Simulation summary

C54-TiSi2, Li_Ti, doped with 12.5% lithium by HSE -> near-Fermi-level density of states (DOS, window half-width ≈ 0.4 eV) 0.297 states/eV per atom
tantalum silicide (Ta3Si2) (space group P4/mbm, No. 127), Ni_Si, sublattice concentration 1/12 by r²SCAN -> near-Fermi-level density of states (DOS, window half-width ≈ 0.4 eV) 0.404 states/eV per atom